SrTiO3 (perovskite, 4 f.u. cell, 1 La in place of Sr, 1 Al in place of Ti), lowest arrangement found, (001) film at -1% biaxial strain, space group P2, pseudocubic axes a ≤ b, single domain at 0 K and fixed strain by r2SCAN+rVV10 with PBEsol's Born charges and ε∞ (remark: this method missed its lab check; for one orientation of the dopants; r2SCAN+rVV10 missed a lab check of how strain shifts anatase's soft mode; omits the quantum motion that keeps real SrTiO3 non-polar) -> out-of-plane ΔP at 1 MV/cm (softer polarity) 5.79 μC/cm², out-of-plane energy storage density at 1 MV/cm (softer polarity) 2.84 J/cm³
perovskite phase of SrTiO3, (001) film at 0% biaxial strain, space group Cc, pseudocubic axes a ≤ b, single domain at 0 K and fixed strain by r2SCAN+rVV10 with PBEsol's Born charges and ε∞ (remark: this method missed its lab check; functionals disagree on how polar it is; seems to include a switch that may be irreversible; the cell is polar, so this may be a frozen ferroelectric's response; its symmetry isn't settled; r2SCAN+rVV10 missed a lab check of how strain shifts anatase's soft mode; omits the quantum motion that keeps real SrTiO3 non-polar) -> out-of-plane ΔP at 1 MV/cm (softer polarity) 29.98 μC/cm², out-of-plane energy storage density at 1 MV/cm (softer polarity) 4.91 J/cm³
perovskite SrTiO3 with 3 Sr replaced by Ba in a supercell of 4 formula units, lowest arrangement found, (110) film at -2% biaxial strain, space group Pmm2, pseudocubic axes a ≤ b, single domain at 0 K and fixed strain by GGA-PBEsol (remark: the same calculation in r2SCAN+rVV10 missed its lab check; for one orientation of the dopants; the cell is polar, so this may be a frozen ferroelectric's response; r2SCAN+rVV10 missed a lab check of how strain shifts anatase's soft mode; omits the quantum motion that keeps real SrTiO3 non-polar) -> out-of-plane ΔP at 1 MV/cm (softer polarity) 5.39 μC/cm², out-of-plane energy storage density at 1 MV/cm (softer polarity) 2.88 J/cm³
rutile TiO2 with 1 Al for Ti and 1 F for O in 8 formula units, lowest arrangement found, (001) film at 0% biaxial strain, space group Cm, the ideal rutile cell's axes a ≤ b, single domain at 0 K and fixed strain by r2SCAN+rVV10 with PBEsol's Born charges and ε∞ (remark: this method missed its lab check; r2SCAN+rVV10 missed a lab check of how strain shifts anatase's soft mode; undoped rutile TiO2 comes out much too soft) -> out-of-plane ΔP at 1 MV/cm (softer polarity) 10.32 μC/cm², out-of-plane energy storage density at 1 MV/cm (softer polarity) 5.08 J/cm³